compound, system, method, minimum B-W distance from the solute [Å], net Bader charge of the B solute [e], Voronoi volume of the B solute [Å^3]
B impurity at the Sigma 3 (111) symmetric tilt boundary about [1-10] in bcc W, "most stable site, solute coverage of 1 atom per 0.70 nm²", r²SCAN, 2.18, -1.02, 11.9